Simulation summary

According to PBEsol, the band of the symmetric Si-Cl stretch of Cl bonded to Si (one mode per cell) at the reacting site after the step SiCl2(g) + Cl* → SiCl3* (at a surface Si atom) on Cl/Si(110) (cell area 1.3 nm²) (remark: the product may have lower forms) has a harmonic wavenumber of 494 cm-1.